Simulation summary

Crystal  Symmetry  Case  Theory  Remark  Result
trigonal niobium tungsten chromium nitride (NbW3CrN5)  P3m1  -1% biaxial strain in the (0001) plane  DFT-PBE  doubtful  largest spin moment on one atom 0.629 μB
rhombohedral ordered In0.75Ga0.25P0.75As0.25  R3m  -2% biaxial strain in the (0001) plane  MACE-MPA-0+D3(BJ) (machine-learned potential)  -  volume 24.5 Å³ per atom
tetragonal ordered Mo0.5W0.5B  I41md  on the lattice of MoCrB2  DFT-PBE  -  density of states within about 0.2 eV of the Fermi level 0.287 states/eV per atom
W8SiCN6  Fmm2  -3% uniaxial strain along [100]  DFT-PBEsol  -  calculated band gap 0.00 eV